DFT results

6-cation-layer rutile (P42/mnm) SnO2(100) slab in vacuum, (2×1) surface cell of 30 Å², 2 NH3 adsorbed per side by r2SCAN+rVV10 (remark: not checked against measurements; sensitive to the arrangement of H; the k-mesh can miss a band edge) -> mean electron affinity χ of the two faces, referenced to the bulk conduction band minimum 3.08 eV
a free-standing (001) film of 8 cation layers cut from tetragonal (P42/nmc) Hf0.5Zr0.5O2, indexed on a 3.6 × 3.6 × 5.2 Å cell, Hf and Zr in alternate planes, bare by one-shot HSE06 on r2SCAN+rVV10 orbitals and geometries (remark: not checked against measurements; the k-mesh can miss a band edge) -> mean electron affinity χ of the two faces, referenced to the bulk conduction band minimum 2.93 eV